DFT results

| Crystal | Space group | System | Method | Result | expt. |
|---|---|---|---|---|---|
| indium aluminum nitride (InAlN₂) | R3m | - | evGW0@r2SCAN | theoretical smallest direct gap 2.049 eV | Al0.5In0.5N (alloy, wurtzite, P63mc): optical gap 2.56 eV (film, sputtered on sapphire, degenerate n-type 10^20-10^21 cm-3, Burstein-Moss shifted) |
| Cs₃WO₃F₃ | R3 | - | r²SCAN | volume 21.6 Å³/atom | - |
| SrRh₂B₂N | I4/mmm | - | optPBE-vdW | lowest optical phonon at the zone centre (negative if imaginary) 123.2 cm⁻¹ | - |
| magnesium tin oxide (MgSnO₂) | I4mm | (100)-plane biaxial strain: -0.5% | HSE06+D3 | theoretical smallest direct gap 3.106 eV | - |
| Bi₂VSbO₈ | I-4 | at 20 GPa | r²SCAN | lowest optical phonon at the zone centre (negative if imaginary) 48.27 cm⁻¹; mean electronic relative permittivity 6.340; long-wavelength refractive index (mean over directions) 2.518; birefringence (extraordinary less ordinary index) -0.103 | - |
| half-Heusler MgPtSn | - | - | PET-OMAD-S (machine-learned potential) | volume 20.6 Å³/atom | - |
| Ga2Al2As3Sb | Cmm2 | - | GGA-PBEsol | hole mass (harmonic mean over directions) 0.122 m_e; shear modulus (Hill average) 37.48 GPa; Young's modulus (Hill average) 94.39 GPa; Poisson's ratio (Hill average) 0.259; Vickers hardness (empirical estimate) 5.659 GPa | - |
| Si₇C | Pmm2 | +2.4% strain applied along the [010] axis | r²SCAN | lowest optical phonon at the zone centre (negative if imaginary) 143.7 cm⁻¹ | - |
| sodium rhodium sulfide (NaRhS₂) | R-3m | - | r2SCAN+D3(BJ)-ATM | formation energy -1.01 eV/atom | - |
| Sr-Pt-Zn-Ga compound SrPt₂ZnGa | I-4m2 | - | r2SCAN+SOC | formation energy -0.80 eV/atom | - |
| GaB3P3Sb | Cm | - | r²SCAN | volume 15.2 Å³/atom | - |
| GaAl₂BP₄ | Pmm2 | - | PBEsol+D3(BJ) | theoretical band gap 0.71 eV | - |